Calculations on an oxygen vacancy in a stack of (010)-oriented monoclinic ZrO2 between two TiN(001) electrodes (in m-ZrO2, 4.3 Å from the outermost atomic plane of the electrode at interface 2, coordinated by 3 Zr, 9.2×10¹³ cm⁻²) with r²SCAN (remark: one site in one model) yield a number of electrons the electrode gains from the defect, from Bader analysis of 0.09 and a shortest Zr-Zr distance across the vacancy of 3.23 Å. With r²SCAN, we obtain for TiN(111)/a-HfO2/TiN(111) stack with 5.2 excess O nm⁻² and an interstitial N (1.6 Å from the terminating plane of the electrode at interface 1, density per area 8.6×10¹³ cm⁻²) (remark: one site in one model; the defect moves or rebonds away from this site) a number of electrons the electrode gains from the defect, from Bader analysis of -0.42, a length of the shortest bond formed by the N atom, with Hf of 2.07 Å and a QTAIM atomic charge of N of -1.78 e.